Computed values

formula & system & theory & mass-weighted structural difference ΔQ = (Σ m$_i$ ΔR_i²)^½ between charge states -1 and -2 [amu^½ Å] & largest shift in atomic position between the relaxed -1 and -2 charge states [Å] \\
\hline
Ge & manganese at a substitutional site (MnGe), M$_{tot}$ = 4 μ_B at q = -1, M$_{tot}$ = 5 μ_B at q = -2 & DD-r2SCAN & 1.94 & 0.07 \\